DFT results

At the HISS level, substitutional iron on the titanium site (Fe_Ti) (site 2 of 2) in Zr4Ti3N7 in #2 (1 in 6) (remark: doubtful: the cells may be in different spin or electronic states, so their differences needn't come from the stated change) shows a density of states within about 0.4 eV of the Fermi level of 0.173 states/eV per atom, a spin polarisation near the Fermi level of 4.24 % and a net spin moment of the cell of 3.052 μB. At the DFT (PBEsol) level, the neutral tin self-interstitial (Sn_i) in CaY2SnN in #123 (30-atom cell) shows a density of states within about 0.4 eV of the Fermi level of 0.367 states/eV per atom. At the r2SCAN meta-GGA level, lacunar spinel V4AlS8 in #216 shows a density of states within about 0.4 eV of the Fermi level of 0.652 states/eV per atom. At the DFT (PBEsol) level, a neutral Ga-on-Pd antisite (9-fold site) in Y3Pd4Ga4 in C2/m (33-atom cell) (remark: doubtful: the average over energy may be far from the value at the Fermi level itself, and can even change the other way) shows a density of states within about 0.4 eV of the Fermi level of 0.548 states/eV per atom. At the DFT-LDA level, NbW2MoS8 in #25 shows a density of states within about 0.4 eV of the Fermi level of 0.294 states/eV per atom. At the r2SCAN+rVV10 level, Pt substituting for Pd (site 4 of 5) in MnPd14Cu in P4/mmm (1 in 28) shows a density of states within about 0.4 eV of the Fermi level of 1.140 states/eV per atom, a spin polarisation near the Fermi level of -11.97 %, a net spin moment of the cell of 15.57 μB and a largest spin moment on one atom of 4.228 μB. At the DFT (PBEsol) level, a neutral vacancy on the calcium sublattice (V_Ca) (13-fold site) in ordered Sr0.5Ca1.5Zn in #99 (24-atom cell) shows a density of states within about 0.4 eV of the Fermi level of 0.908 states/eV per atom. At the HSE12 level, AuAg8In3 in #156 (remark: doubtful) shows a density of states within about 0.4 eV of the Fermi level of 0.186 states/eV per atom. At the SOGGA level, Pt7Ag5 in #10 shows a density of states within about 0.4 eV of the Fermi level of 0.900 states/eV per atom. According to rev-vdW-DF2, substitutional indium on the aluminum site (In_Al) in AuAl in #63 (1 in 12) (remark: doubtful) has a density of states within about 0.4 eV of the Fermi level of 0.264 states/eV per atom. According to r2SCAN meta-GGA, Nb9Pd25Au2 in #8 (close pair) has a density of states within about 0.4 eV of the Fermi level of 0.497 states/eV per atom. According to r2SCAN meta-GGA, substitutional phosphorus on the arsenic site (P_As) (site 1 of 2) in K2Mo3As3 in #187 (1 in 12) has a density of states within about 0.4 eV of the Fermi level of 0.489 states/eV per atom. At the r2SCAN meta-GGA level, Ta2RhNi8 in #2 (remark: doubtful: the average over energy may be far from the value at the Fermi level itself, and can even change the other way) shows a density of states within about 0.4 eV of the Fermi level of 0.985 states/eV per atom. According to DFT (PBEsol), a neutral Mg vacancy (11-fold site) in Mg4In2N in I41/amd (28-atom cell) has a density of states within about 0.4 eV of the Fermi level of 0.267 states/eV per atom. According to BEEF-vdW, neutral antisite nickel on the germanium sublattice (Ni_Ge) in SrNiSn2Ge in #107 (25-atom cell) has a density of states within about 0.4 eV of the Fermi level of 0.433 states/eV per atom. According to mBEEF, substitutional antimony on the germanium site (Sb_Ge) (4-fold site) in Ba2Au4ZnGe3 in #115 (16.7% Sb) has a density of states within about 0.4 eV of the Fermi level of 0.434 states/eV per atom.